DFT results

With r2SCAN, we obtain for BaSi2O2N2 (Pbcn) a magnetic moment of 0.00 μB/atom.